DFT results

When the reaction N-H* + GaCl3 → N-GaCl2* + HCl (first ligand exchange) on GaN(10-10) passivated with one NH2 group per top-layer Ga and one H atom per top-layer N (0.99 nm² cell) is calculated with rev-vdW-DF2//r2SCAN+rVV10 (remark: r2SCAN+rVV10 missed its lab check on barriers), the Ea (from the adsorbed state) is 0.65 eV, the transition state energy ETS referenced to the non-interacting reactants is -1.44 eV, the reverse energy barrier from the product state before desorption is 0.92 eV and the overall activation energy (maximum energy increase from any state to any later state, including desorption) is 1.53 eV.
When the etch step (*Si)3CH + O(g) → (*Si)3C• + OH(g) (O• taking H) on 4H-SiC(000-1) slab whose top C atoms each carry one H (0.98 nm² cell) is calculated with rev-vdW-DF2//r2SCAN+rVV10 (remark: r2SCAN+rVV10 missed its lab check on barriers; on the hexagonally stacked one of this polytype's two terraces; semilocal DFT tends to lower or remove radicals' barriers; the gas has taken charge in one state, which semilocal DFT tends to put too low), the intrinsic activation energy (relative to the adsorbed reactant) is 0.01 eV.